First-principles data

YCoZn4 (F-43m, No. 216)
functional: HSE06 hybrid DFT
computed energy gap: 0.00 eV